[harmonic transition-state theory on optB88-vdW//rev-vdW-DF2] HF* dissociation into F* and H* on O-covered Rh(111) (11.9 O atoms nm⁻²), supercell area of 1.01 nm² (remark: the same calculation in rev-vdW-DF2 missed its lab check on clean surfaces' barriers): log10 of the forward rate constant in s⁻¹ (200 °C) = 0.8, log10 of the forward rate constant in s⁻¹ (300 °C) = 2.6, log10 of the forward rate constant in s⁻¹ (400 °C) = 4.0, log10 of the backward rate constant in s⁻¹ (300 °C, per site at unit coverages) = 9.7, log10 of the reaction probability per collision from the gas (300 °C, if the layer doesn't block it) = -9.8
[transition-state theory on PBEsol with r2SCAN+rVV10's prefactor] Co/Cu(111) (single Co adatom, 0.25 ML S) (remark: not checked against measurements; the added element's arrangement is assumed): rate per path of hopping in the easiest direction (25 °C) = 12 s⁻¹, rate per path of hopping in the easiest direction (100 °C) = 2500 s⁻¹, rate per path of hopping in the easiest direction (250 °C) = 1.1e+06 s⁻¹, rate per path of hopping in the easiest direction (400 °C) = 3.4e+07 s⁻¹
[DFT (PBEsol)] 180° DW on (010) in o-ZrO2 (Pca21), with the tetragonal pattern reversed and the polar layers in register, which is locally Pbca, strained across the polar axis by -1.5% along a and 0% along b (remark: not checked against measurements): wall energy = -26.2 mJ/m², barrier for the whole wall to move one step (with oxygen staying in its cation tetrahedron) = 385.2 mJ/m², change in polarization across the wall (with oxygen staying in its cation tetrahedron) = 113.1 μC/cm²
[ωB97X-D3(BJ)] gaseous RuF2(CO)2⁺, quartet, cation of: dicarbonyldifluororuthenium: Ru-F distance (center to ligand) = 1.821 Å, Ru-C distance (center to ligand) = 2.118 Å, C-Ru-C angle = 180 degrees, C-Ru-F angle = 90 degrees, F-Ru-F angle = 180 degrees
[ωB97M-V//ωB97X-D3(BJ)] gaseous Ta(allyl)Cl4, name: (allyl)tetrachlorotantalum: C 2p share of the orbital emptied by vertical ionization = 60 %, Cl 3p share of the orbital emptied by vertical ionization = 22 %, Ta 5d share of the orbital emptied by vertical ionization = 13 %, root-mean-square radius of the orbital emptied by vertical ionization = 2.1 Å
[r2SCAN meta-GGA] N2OSi2 (Cmc21, orthorhombic), F_i center, in the most stable geometry along its diffusion pathway (remark: not checked against measurements): relaxation volume (charge -1, Fermi level at the valence band top) = 7.8 Å³, relaxation volume (charge -1, Fermi level at the conduction band bottom) = -2.9 Å³
[LAK on r2SCAN geometries] InGaZnO4 in a low-density amorphous state at 5.24 g/cm³, O atom (bonded to 2 In and 2 Zn; 3.98 Å from the defect) at an O vacancy holding one H (charge -1; as H on metal; the missing O was bonded to 1 In, 2 Ga and 1 Zn; nearest metals Zn at 1.6 Å, In at 2.0 Å, Ga at 2.3 Å, In at 3.2 Å and Ga at 3.4 Å) (remark: such values missed their lab check; a learned potential made the glass; it may ionize in a larger cell; metals trap two of the electrons, and in HSE06 such forms are almost never as stable as charge +1): quadrupole coupling C_Q of ¹⁷O = 3.05 MHz
[PBEsol + Boltzmann transport] Pd/Si-terminated Fe2P-type Pd2Si(0001) with one adsorbed N atom per cell, cut with its top layer 1.75 Å above the next (Pd/Si) layer, termination variant 1, 145 Å² surface cell (remark: the same calculation in r2SCAN missed its lab check on pure metals): diffuseness 1 - p of electron scattering (share of drift momentum lost, 0 if specular) = 0.522, added resistivity times thickness per surface of a thick film = 27.05 μΩ cm nm, diffuse-scattering cross-section per defect = 66.8 Å², rise in resistivity times thickness over the clean surface's, scaled to one defect per nm² = 34.62 μΩ cm nm
[r2SCAN with HSE06 band edges + a hydrogenic model with r2SCAN's band mass] rutile SnO2 (P42/mnm), interstitial Au, in the growth that favours it most, with chemical potentials relative to the elements of 0 eV for Au (remark: a lower state may be missing; not checked against measurements): formation energy with Fermi level at valence band top (charge 0) = 6.04 eV
[PW6B95-D3(BJ)//ωB97X-D3(BJ)] reactant complex of the gas-phase reaction MoOF4 + cyclo[NHSiH2NHSiH2] → MoO(cyclo[NSiH2NHSiH2])F3 + HF, singlet; second reactant: a molecular model of a silazane ring of two Si; surface modeled: silicon nitride (remark: not checked against measurements; a structure keeps a stray imaginary mode): enthalpy at 298 K relative to the separated reactants = -77.4 kJ/mol
[PBEsol ΔSCF on r2SCAN+rVV10 geometries] α-cristobalite SiO2(101) with 4.9 single silanols per nm², C atom (in C12H34HfN4; bonded to 3 H and C; one of 4 alike) of reacted Hf(NEtMe)4 (turned into C12H34HfN4 (with H2 from the slab, on O)), coverage 0.61 per nm² (remark: not checked against measurements; other products may be lower): core-level C 1s binding-energy shift (relative to C bonded to 3 H and C in gaseous Hf(NEtMe)4) = 0.97 eV
[r2SCAN with HSE06 band edges] wurtzite OZn (P63mc, hexagonal), K_i center, Δμi = 0 for all elements, relative to the elemental phases (remark: a lower state may be missing; not checked against measurements): formation energy with Fermi level in mid gap = 1.83 eV, most stable charge with Fermi level in mid gap = 1 e